Simulation summary

Compound & Case & Functional & Remark & net GPC (Mo, 200 °C) [atoms/nm²] & net GPC (Mo, 300 °C) [atoms/nm²] & net GPC (Mo, 400 °C) [atoms/nm²] \\
\hline
thermal (plasma-free) ALD of Mo on Mo(110), MoOCl$_4$ + CH$_3$CH(CH$_3$)OH chemistry & doses: 10 Pa for 2 s then 100 Pa for 10 s, with 5 s purges & a mean-field microkinetic model on optB88-vdW//rev-vdW-DF2 (worse than guessing on published processes) & this model missed its lab check; saturation is unsure, as dense layers rebuild the surface; no growth of Mo, with solid MoO2 favoured; that may be false, as this functional puts deposition too far uphill & 0.00 & 0.00 & 0.00 \\